At the BEEF-vdW, on RPBE's structures level, the (010) surface of Na3PdAs3 (Pnma) (slab: large) (remark: relaxed again to a volume 9% larger than its try's) shows a BEEF-vdW adsorption energy of OH of -0.70 eV, a BEEF-vdW adsorption energy of OOH of 2.35 eV and a ΔE(*OH) − ΔE(*OOH) from DFT with BEEF-vdW of -3.05 eV. At the BEEF-vdW, on RPBE's structures level, the (1 1 2) tetragonal Mg-Rh-Zn compound Mg₄Rh₃Zn surface (I4/mmm) shows a BEEF-vdW adsorption energy of OH of -1.47 eV, a ΔE_ads of Cl* (DFT, BEEF-vdW) of -2.00 eV and a ΔE_Cl* − ΔE_OH* (BEEF-vdW) of -0.53 eV.